TiMnAu4 in No. 12 by r²SCAN => cell volume per atom 16.9 Å^3/atom
NaAsH2 in No. 8 by DFT-LDA => cell volume per atom 15.0 Å^3/atom